{"compound": "orthorhombic Hf3Rh2PdGaAl2", "space_group": "Amm2", "method": "r2SCAN", "mean Bader charge (Hf) [e]": 1.63, "mean Bader charge (Rh) [e]": -2.34, "mean Bader charge (Pd) [e]": -2.41, "mean Bader charge (Ga) [e]": -0.25, "mean Bader charge (Al) [e]": 1.22}
{"compound": "LaYNiIr", "space_group": "Amm2", "method": "r2SCAN", "interband ε2 (3 eV)": 14, "interband ε2 (5 eV)": 6.8}
{"compound": "orthorhombic MgIn", "space_group": "Pmma", "method": "r2SCAN", "shear modulus [GPa]": 10.6, "Young's modulus [GPa]": 29.6, "Poisson ratio": 0.39, "density [g/cm³]": 5.06, "hydrostatic bulk modulus [GPa]": 45.4, "universal anisotropy index": 1.5}
{"compound": "orthorhombic LiHgBr3", "space_group": "Cmc21", "method": "r2SCAN+rVV10 shifted to the HSE06 gap", "onset of direct absorption at 1 per μm [eV]": 2.98, "theoretical onset above band gap [eV]": 0.09, "onset of direct absorption at 10 per μm [eV]": 3.74, "direct absorption at 589 nm [per μm]": 0.00, "efficiency of an ideal solar cell 0.5 μm thick by direct absorption [%]": 5.0}